Simulation summary

Within hybrid DFT (HSE06), tetragonal AsO8VY2(100) surface in No. 119 (7.1 Å film) is found to have a calculated energy gap of 5.14 eV.
The (11-20) surface of PtNi2Si3 in R3m (5.6 Å film) was studied in hybrid DFT (HSE06), where its calculated energy gap equals 0.00 eV.
The (110) surface of Ni2AuCu in P4mm (5.7 Å film) was studied in WC, where its calculated energy gap equals 0.00 eV.
Within optB88-vdW, orthorhombic As2GaK2Li(110) surface in No. 64 (9.6 Å film) is found to have a calculated energy gap of 0.84 eV.
A (101) film of Sr2Sb2Te (about 12 Å thick (on the ordered crystal's own axes)) was studied in DFT-PBEsol, where its calculated energy gap equals 0.00 eV.
ZrRuAl in Cmcm was studied in hybrid DFT (HSE06), where its calculated energy gap equals 0.00 eV.
Within HSEsol, YbCo2Si2 in Fmmm is found to have a calculated energy gap of 0.00 eV.
A (10-10) thin film of CaSn2 (about 12 Å thick, with Ga for the outermost Sn) was studied in HSEsol, where its calculated energy gap equals 0.00 eV.
Within r2SCAN+SOC, monoclinic C4RuSr3(010) surface in No. 12 (3.7 Å film) is found to have a calculated energy gap of 0.44 eV.
Within HSE12s, orthorhombic Cr5InV6 in No. 71 is found to have a calculated energy gap of 0.00 eV.
Within hybrid DFT (HSE06), orthorhombic CsF5KMoO in No. 44 is found to have a calculated energy gap of 3.39 eV.
Within hybrid DFT (HSE06), monoclinic F8SiSr2 in No. 12 is found to have a calculated energy gap of 8.86 eV.
Within mTASK, orthorhombic scandium orthotantalate(010) surface in No. 31 (12.6 Å film) is found to have a calculated energy gap of 5.42 eV.
Within HISS, tetragonal Pt8Ru(110) surface in No. 139 (5.9 Å film) is found to have a calculated energy gap of 0.00 eV.
hexagonal americium trichloride in No. 176 was studied in hybrid DFT (HSE06) (remark: doubtful), where its calculated energy gap equals 2.29 eV.
Within HSEsol, the (010) surface of CaMg5Cu2 in Immm (4.1 Å film) is found to have a calculated energy gap of 0.00 eV.
Within HISS, orthorhombic AuCZr2(100) surface in No. 63 (6.5 Å film) is found to have a calculated energy gap of 0.00 eV.
Within DFT (r2SCAN), monoclinic LuO2(010) surface in No. 12 (5.3 Å film) is found to have a calculated energy gap of 2.60 eV.
Within N12, the (001) surface of Sc2Se3 in Fddd (17.1 Å film) is found to have a calculated energy gap of 0.79 eV. Experiment gives bulk Sc2Se3 (Fddd) a band gap of 2.13 eV.
orthorhombic NiPTa(100) surface in No. 62 (12.1 Å film) was studied in hybrid DFT (HSE06), where its calculated energy gap equals 0.00 eV.
Within DFT-PBEsol, orthorhombic BrI2Li3(010) surface in No. 44 (13.1 Å film) is found to have a calculated energy gap of 4.30 eV.
Within hybrid DFT (HSE06), the (101) surface of Co2ZnAl3 in P4/mmm (8.2 Å film) is found to have a calculated energy gap of 0.00 eV.
Within MS-B86bl, the (001) surface of BaPdSi in P213 (13.3 Å film) is found to have a calculated energy gap of 0.00 eV.
tetragonal Al2InNP2 in No. 119 was studied in DFT (LDA), where its calculated energy gap equals 0.22 eV.
monoclinic GeNiTa2(010) surface in No. 11 (7.2 Å film) was studied in r2SCAN+rVV10, where its calculated energy gap equals 0.00 eV.
Within hybrid DFT (HSE06), tetragonal cobalt digermanide(101) surface in No. 140 (5.6 Å film) is found to have a calculated energy gap of 0.00 eV. Experiment gives bulk CoGe2 (phase not stated) a band gap of 0 eV (metallic, no gap).
Within hybrid DFT (HSE06), the (001) surface of HfTi4C2N3 in C2/m (4.8 Å film) is found to have a calculated energy gap of 0.00 eV.
orthorhombic La3NiSi3(010) surface in No. 44 (4.3 Å film) was studied in hybrid DFT (HSE06), where its calculated energy gap equals 0.00 eV.
A 2D sheet of tetragonal F4In2Pb in No. 139 (2 layers) was studied in HISS+SOC, where its calculated energy gap equals 1.57 eV.
L12 Fe3Ge was studied in hybrid DFT (HSE06), where its calculated energy gap equals 0.00 eV.
Within DFT-PBEsol, cubic PuRu(110) surface in No. 221 (14.1 Å film) (remark: doubtful) is found to have a calculated energy gap of 0.00 eV.
hexagonal disodium peroxide(11-20) surface in No. 194 (5.5 Å film) was studied in hybrid DFT (HSE06), where its calculated energy gap equals 2.87 eV.